Simulation summary

formula & system & method & result \\
\hline
hydroxylated (101) face of α-cristobalite SiO$_2$ with 4.9 OH nm⁻² present as single silanols & band of the O-H stretch of OH bonded to Hf (the 2nd highest in wavenumber of 3 such; one mode per cell) at the reacting site before the step Hf-O-H* + ZrCl4 → Hf-O-ZrCl3* + HCl (earlier: HfCl4 binds at O-H and loses Cl as HCl, then H2O replaces the grafted group's Cl with OH, releasing HCl (three times)), lateral cell size 1.6 nm² & r2SCAN+rVV10 & mean length of the stretching bonds 0.959 Å; Cartesian force constant between the bond's two atoms (along the bond) 51.2 eV/Å² \\
2×1-reconstructed (100) face of silicon with one bromine atom chemisorbed on every dimer atom & band of the Si-Br stretch of Br bonded to Si (mixed with the motion of the slab's own bonds; 8 modes per cell), lateral cell size 1.2 nm² & DFT-PBEsol & mean length of the stretching bonds 2.224 Å \\